When SnInAlSrO6 in R3 is calculated with RPA@r2SCAN, the energy of mixing from SrIn2SnO6 and SrAl2SnO6 in the R3 structure is 3.066 meV/atom.